Simulation summary

Compound, Case, Functional, Remark, Result
bare Cu(111) surface, "reaction Ta(NMe2)5 → C10H29N5Ta* + H* (by C-H scission; Ta(NMe2)5 = pentakis(dimethylamido)tantalum) at a full inhibitor layer of acetylacetone (enol) (bound by Hacac → C5H7O2* + ½ H2; 2.7 per nm²), less one molecule per cell,, 1.48 nm² cell, gas at 10 Pa", transition-state theory on optB88-vdW//r2SCAN+rVV10, "not checked against measurements; a product has no bond to the surface, and might desorb; an unconfirmed saddle; the inhibitors move aside, over an unknown barrier; with estimated vibrations", log10 of the rate constant of the reverse reaction in s⁻¹ at 250 °C 10.3
amorphous Al2O3 with 7.2 F per nm², "reaction F* + HfCl4 → Cl* + HfFCl3, 1.11 nm² cell, gas at 10 Pa", transition-state theory on r2SCAN+rVV10, this method missed its lab check on sticking probabilities; a higher saddle may lie on the way; a lower path may exist; one patch of a glass that a learned potential made; other bonds change too; the saddle may be that of another motion; the slab has a lower form; with estimated vibrations, log10 of the rate constant of the reverse reaction in s⁻¹ at 250 °C 4.1; log10 of the reactive sticking coefficient at 250 °C -0.3
amorphous HfO2 surface bearing 6.7 OH groups per nm², "reaction [C5H9O2]* + Hf(NMe2)4 → NMe2* + [C5H9O2]Hf(NMe2)3* (Hf(NMe2)4 = tetrakis(dimethylamido)hafnium) at a full inhibitor layer of pivalic acid (bound by tBuCOOH + OH* → C5H9O2* + H2O; 3.3 per nm²), 1.19 nm² cell, gas at 10 Pa", transition-state theory on r2SCAN+rVV10, "not checked against measurements; a chelated product may be lower; a higher saddle may lie on the way; a product has no bond to the surface, and might desorb; an unconfirmed saddle; one patch of a glass that a learned potential made; with estimated vibrations", log10 of the rate constant of the reverse reaction in s⁻¹ at 250 °C 4.6
bare W(110) surface, "reaction MoOF4 → MoOF3* + F* at a full inhibitor layer of acetylacetone (enol) (bound by Hacac → C5H7O2* + ½ H2; 2.7 per nm²), 1.48 nm² cell, gas at 10 Pa", transition-state theory on r2SCAN+rVV10, not checked against measurements; other bonds change too; with estimated vibrations, log10 of the rate constant of the reverse reaction in s⁻¹ at 400 °C 4.5
amorphous Si3N4 with surface densities of 4.3 NH2 and 4.3 NH per nm², "reaction N-H* + PCl3 → N-PCl2* + HCl, 1.16 nm² cell, gas at 10 Pa", transition-state theory on ωB97M-V//r2SCAN+rVV10, r2SCAN+rVV10 missed its lab check on sticking probabilities; its edge-sharing tetrahedra may be unusually reactive; one patch of a glass that a learned potential made; the adsorbed by-product has given its proton to another atom; the slab has a lower form, log10 of the rate constant of the reverse reaction in s⁻¹ at 250 °C -3.0
bare Ru(0001), "reaction Hf(NEtMe)4 → C12H31HfN4* + H* (by C-H scission; Hf(NEtMe)4 = tetrakis(ethylmethylamido)hafnium) at a full inhibitor layer of 3-hexyne (bound by hexyne → C6H9* + ½ H2; 3.2 per nm²), less one molecule per cell,, 1.57 nm² cell, gas at 10 Pa", transition-state theory on rev-vdW-DF2//r2SCAN+rVV10, "not checked against measurements; a product has no bond to the surface, and might desorb; an unconfirmed saddle; with estimated vibrations", log10 of the rate constant of the reverse reaction in s⁻¹ at 250 °C 8.9
"TiN (100), bare", "reaction Ru(tmm)(CO)3 → Ru(tmm)(CO)2* + CO* (Ru(tmm)(CO)3 = tricarbonyl(trimethylenemethane)ruthenium) at a full inhibitor layer of butanal (bound by butanal → C4H7O* + ½ H2; 5.6 per nm²), 1.78 nm² cell, gas at 10 Pa", transition-state theory on optB88-vdW//r2SCAN+rVV10, "not checked against measurements; a higher saddle may lie on the way; from a constrained structure, not a true saddle; the inhibitors move aside, over an unknown barrier; with estimated vibrations", log10 of the rate constant of the reverse reaction in s⁻¹ at 250 °C 0.6
amorphous Ta2O5 surface bearing 4.7 OH groups per nm², "reaction [C6H6N]* + MoCl5 → Cl* + [C6H6N]MoCl4* at a full inhibitor layer of aniline (bound by aniline + OH* → C6H6N* + H2O; 3.9 per nm²), 1.27 nm² cell, gas at 10 Pa", transition-state theory on HSE06-D3(BJ)//r2SCAN+rVV10, "not checked against measurements; from a constrained structure, not a true saddle; in the adsorbed product the ligand only bridges to the surface; one patch of a glass that a learned potential made; the slab has a lower form; the top may be a constrained point on the way into the layer; with estimated vibrations", log10 of the rate constant of the reverse reaction in s⁻¹ at 400 °C 9.6
clean TiSi2(001) with the C54 structure, "reaction RuCpEt(CO)2 → C9H9O2Ru* + H* (by C-H scission; RuCpEt(CO)2 = dicarbonyl(cyclopentadienyl)(ethyl)ruthenium), 1.57 nm² cell, gas at 10 Pa", transition-state theory on optB88-vdW//r2SCAN+rVV10, r2SCAN+rVV10 missed its lab check on sticking probabilities; the product is barely a minimum; the slab has a lower form; with estimated vibrations, log10 of the rate constant of the reverse reaction in s⁻¹ at 250 °C 12.9
bare Co(0001), "reaction Hf(NMe2)4 → C8H23HfN4* + H* (by C-H scission; Hf(NMe2)4 = tetrakis(dimethylamido)hafnium) at a full inhibitor layer of acetic acid (bound by AcOH → C2H3O2* + ½ H2; 6.8 per nm²), less one molecule per cell,, 1.47 nm² cell, gas at 10 Pa", transition-state theory on optB88-vdW//r2SCAN+rVV10, "not checked against measurements; a product has no bond to the surface, and might desorb; an unconfirmed saddle; with estimated vibrations", log10 of the rate constant of the reverse reaction in s⁻¹ at 250 °C 7.0
Mo(110) surface covered by half a monolayer of oxygen on triply coordinated sites in a (2×1) pattern, "reaction Ru(dmbd)(CO)3 → C9H9O3Ru* + H* (by C-H scission, on the surface's metal atoms; Ru(dmbd)(CO)3 = tricarbonyl(2,3-dimethylbutadiene)ruthenium), 1.12 nm² cell, gas at 10 Pa", transition-state theory on optB88-vdW//r2SCAN+rVV10, r2SCAN+rVV10 missed its lab check on sticking probabilities; with estimated vibrations, log10 of the rate constant of the reverse reaction in s⁻¹ at 250 °C 8.7; log10 of the reactive sticking coefficient at 250 °C -6.7
"wz-CoO(0001) with 5.7 bridging OH nm⁻², as a model of the native oxide on cobalt", "reaction [C6H6N]* + Hf(NMe2)4 → NMe2* + [C6H6N]Hf(NMe2)3 (Hf(NMe2)4 = tetrakis(dimethylamido)hafnium) at a full inhibitor layer of aniline (bound by aniline + OH* → C6H6N* + H2O; 3.6 per nm²), less one molecule per cell,, 1.40 nm² cell, gas at 10 Pa", transition-state theory on rev-vdW-DF2//r2SCAN+rVV10, "not checked against measurements; a higher saddle may lie on the way; from a constrained structure, not a true saddle; in the adsorbed product the ligand only bridges to the surface; the products lie above the transition state; the top may be a constrained point on the way into the layer; this method nearly closes the oxide's gap; with estimated vibrations", log10 of the rate constant of the reverse reaction in s⁻¹ at 250 °C 11.2
amorphous SiO2 surface bearing 4.1 OH groups per nm², "reaction O-H* + SiMe2Cl2 → O-SiMe2Cl* + HCl (SiMe2Cl2 = dichlorodimethylsilane), 1.45 nm² cell, gas at 10 Pa", transition-state theory on rev-vdW-DF2//r2SCAN+rVV10, this method missed its lab check on sticking probabilities; one patch of a glass that a learned potential made; the reference surface relaxed to a lower form; the slab has a lower form, log10 of the rate constant of the reverse reaction in s⁻¹ at 250 °C 2.4; log10 of the reactive sticking coefficient at 250 °C -8.8
H-passivated 4H-SiC(0001) with one H atom per top-layer Si, "reaction Si-H* + HfCl4 → Si-Cl* + HfHCl3, 0.98 nm² cell, gas at 10 Pa", transition-state theory on rev-vdW-DF2//r2SCAN+rVV10, this method missed its lab check on sticking probabilities; on the hexagonally stacked one of this polytype's two terraces; other bonds change too, log10 of the rate constant of the reverse reaction in s⁻¹ at 250 °C 8.9
Cu2O(100) slab with 5.6 bridge-bonded OH per nm² (native Cu oxide model), "reaction [C2H5O]* + MoCl5 → Cl* + [C2H5O]MoCl4 at a full inhibitor layer of ethanol (bound by EtOH + OH* → C2H5O* + H2O; 5.6 per nm²), less one molecule per cell,, 1.43 nm² cell, gas at 10 Pa", transition-state theory on r2SCAN+rVV10, "not checked against measurements; from a constrained structure, not a true saddle; in the adsorbed product the ligand only bridges to the surface; other bonds change too; with estimated vibrations", log10 of the rate constant of the reverse reaction in s⁻¹ at 400 °C 9.7
bare Pt(111) surface, "reaction Hf(NMe2)4 → C8H23HfN4* + H* (by C-H scission; Hf(NMe2)4 = tetrakis(dimethylamido)hafnium) at a full inhibitor layer of ethanol (bound by EtOH → C2H5O* + ½ H2; 4.2 per nm²), 1.67 nm² cell, gas at 10 Pa", transition-state theory on r2SCAN+rVV10, "not checked against measurements; from a constrained structure, not a true saddle; the reference layer relaxed to a lower form; with estimated vibrations", log10 of the rate constant of the reverse reaction in s⁻¹ at 250 °C 7.3; log10 of the reactive sticking coefficient at 250 °C -0.8
OH-terminated a-WO3 (4.1 OH/nm²) as a model for tungsten native oxide, "reaction [C4H12NSi]H* + MoO2Cl2 → [C4H12NSi]MoO2Cl* + HCl at a full inhibitor layer of bis(dimethylamino)dimethylsilane (bound by SiMe2(NMe2)2 + 2 H* → SiC4H13N* + C2H7N; 2.0 per nm²), 1.46 nm² cell, gas at 10 Pa", transition-state theory on rev-vdW-DF2//r2SCAN+rVV10, "not checked against measurements; a product has no bond to the surface, and might desorb; from a constrained structure, not a true saddle; one patch of a glass that a learned potential made; other bonds change too; the reference layer relaxed to a lower form; with estimated vibrations", log10 of the rate constant of the reverse reaction in s⁻¹ at 400 °C 8.6